Calculated properties

At the DD-r²SCAN level, a Te atom occupying an O lattice site in m-HfO2 (O sublattice position coordinated by 4 Hf atoms, mean separation 2.20 Å, total spin magnetization 0 μB (charge state +4), 1 μB (charge state +3)) (remark: it has rearranged away from the named sites; one charge is never the lowest (negative U); an unsure charge correction) shows a trap level Et − Ev (3+/4+) of 3.31 eV and a trap depth Ec − Et (3+/4+) of 3.27 eV.